First-principles data

| crystal | case | functional | remark | result |
|---|---|---|---|---|
| low-k organosilicate glass (SiCOH) with a 1:1 CH3:Si ratio (Si22C22O33H66 supercell) | one HF molecule | r2SCAN+rVV10 | not checked against measurements; the glass is a bond-switching model | solution energy at the lowest site (from the free gas, negative if bound, median over 5 cells) -0.57 eV; solution energy at the lowest site with zero-point energy (from the free gas, negative if bound, median over 5 cells) -0.49 eV |
| vitreous Si4O5N2 | one Kr atom | PBE0-D3(BJ) on r2SCAN+rVV10 geometries | not checked against measurements; a learned potential made the glass | solution energy at the lowest site (from the free gas, negative if bound, median over 5 cells) 0.04 eV |
| amorphous organosilicate dielectric (SiCOH) averaging 0.67 methyl groups per silicon atom (simulated as Si27C18O45H54) | one Cl2 molecule | r2SCAN+rVV10 | not checked against measurements; the glass is a bond-switching model; for the intact gas, which may also react with the glass | solution energy at the lowest site (from the free gas, negative if bound, median over 5 cells) -0.45 eV; solution energy at the lowest site with zero-point energy (from the free gas, negative if bound, median over 5 cells) -0.44 eV |
| amorphous SiO2 (low density) | one Xe atom | rev-vdW-DF2 on r2SCAN+rVV10 geometries | not checked against measurements; the glass is a bond-switching model | solution energy at the lowest site (from the free gas, negative if bound, median over 5 cells) -0.33 eV |